| Formula | Symmetry | System | Functional | Remark | Result |
|---|---|---|---|---|---|
| orthorhombic Au7ZnIn2Sb2 | Fmmm | Pt dopant on an Au site (PtAu) (6-fold site), 1 out of 14 | r²SCAN+rVV10 | - | energy of substitution -0.73 eV |
| rhombohedral Hf2PSe | R3m | - | DFT-PBEsol | - | formation energy -1.25 eV/atom |
| rhombohedral InSbSnS (11-20) | R3m | thickness t = 7.1 Å | PET-MAD-S 1.6 (machine-learned potential) | - | surface energy 0.21 J/m^2 |
| orthorhombic RuIrO4 | Cmmm | neutral Ir vacancy (VIr), 24-atom supercell | DFT-HSE06 | - | density of electronic states g(E) within roughly 0.4 eV on either side of the Fermi level 0.272 states/eV per atom |
| α-cristobalite SiO2 | - | vanadium dopant on a Si site, 1 out of 8 | DFT-HSE06 | - | energy of substitution 1.55 eV |
| orthorhombic K2PdS2 (100) | Immm | thickness t = 10.8 Å | HISS | - | theoretical energy gap 1.02 eV |
| Hf2PtSe4Te2 | - | neutral Te-on-Se antisite (site 2 of 4) in a sheet, 27-atom cell | DFT (LDA) | - | ionization energy 4.92 eV |
| orthorhombic LaCuO3 (100) | Pbcm | thickness t = 8.0 Å | DFT-HSE06 | - | theoretical energy gap 2.19 eV |
| orthorhombic Hf3AlN | Cmcm | Mg dopant on a Hf site (MgHf) (15-fold site), 1 out of 18 | r²SCAN+D3(BJ)-ATM | - | density of electronic states g(E) within roughly 0.4 eV on either side of the Fermi level 0.466 states/eV per atom |
| IrO2 | P42/mnm | - | TM | - | density of electronic states g(E) within roughly 0.4 eV on either side of the Fermi level 0.476 states/eV per atom |
| orthorhombic ScIrGa (100) | Pnma | thickness t = 6.3 Å | HISS | doubtful: it includes the strain energy of another functional's geometry | surface energy 1.67 J/m^2 |
| tetragonal MnAgAl2 (110) | P4/mmm | thickness t = 3.9 Å | DFT-HSE06 | doubtful | density of electronic states g(E) within roughly 0.2 eV on either side of the Fermi level 0.361 states/eV per atom |
| orthorhombic ordered Cd0.75Mg0.125Zn0.125S0.75Se0.25 | Fmm2 | - | DFT (LDA) | - | V/N 23.5 Å³ per atom |
| triclinic Pt2Cu13 (001) | P-1 | thickness t = 10.9 Å | rev-vdW-DF2 | - | density of electronic states g(E) within roughly 0.2 eV on either side of the Fermi level 0.333 states/eV per atom |
| rhombohedral Nb2Mo2O11 | R-3m | nanosheet, 1 ML | HSE06+D3 | - | ionization energy 9.83 eV |
| hexagonal ordered TaW0.5Mo0.5P2 (11-20) | P-6m2 | thickness t = 8.1 Å | DFT-PBEsol | - | work function Φ 4.43 eV |
| hexagonal HfN | P6_3/mmc | neutral N self-interstitial (N_i), 36-atom supercell | BLYP | - | density of electronic states g(E) within roughly 0.4 eV on either side of the Fermi level 0.230 states/eV per atom |
| tetragonal SrPdCuGe2 (100) | I-4m2 | thickness t = 4.3 Å | r²SCAN+SOC | - | density of electronic states g(E) within roughly 0.2 eV on either side of the Fermi level 0.446 states/eV per atom |
| GeSSe | - | As dopant on a Se site (AsSe) in a sheet, 8.33% As doping | DFT-r2SCAN | - | vertical height h between the lowest and highest atoms 3.070 angstrom; doped-site bond distance d_avg, averaged over the 2 nearest neighbours 2.403 angstrom; relative change in area per atom -0.492 % |
| tetragonal MnNiZn6 | P4/mmm | neutral Zn vacancy (VZn) (site 1 of 2), vs. pure elements, 32 atoms/cell | r²SCAN+rVV10 | - | E_form 1.08 eV |
| tetragonal Pt2AgSe4 | I4_1/amd | Pd dopant on a Pt site (PdPt), 1 out of 8 | DFT-r2SCAN | - | density of electronic states g(E) within roughly 0.4 eV on either side of the Fermi level 0.456 states/eV per atom |
| monoclinic Fe3Pt4PdNi4 | Pm | neutral antisite Ni on the Fe sublattice (NiFe) (next to 5 Ni and 7 Pt), 24-atom supercell | DFT-HSE06 | - | density of electronic states g(E) within roughly 0.4 eV on either side of the Fermi level 0.281 states/eV per atom; spin polarization near the Fermi level -28.04 %; net spin magnetization integrated over the cell 30.31 μB; highest spin magnetic moment among all atomic sites 3.691 μB |
| tetragonal Ca2MgAu (110) | P4/mmm | thickness t = 5.1 Å | r²SCAN+SOC | - | surface energy 0.61 J/m^2 |
| TiNb2Cu | P4mm | - | DFT-PBEsol | without LO-TO splitting | highest optical phonon frequency at Γ 266 cm⁻¹ |